DFT results

Within r2SCAN+rVV10, a Cl atom (bonded to Mg of the surface) of the adsorbed product of the step TiCl4 → TiCl3* + Cl* on clean (100)-oriented MgO surface (surface coverage 0.71 nm⁻²) (remark: the product may have lower forms) is found to have a chlorine–magnesium bond distance to the surface of 2.30 angstrom and a height z (z = 0 at the top heavy atom of the adsorbate-free surface) of 2.7 angstrom.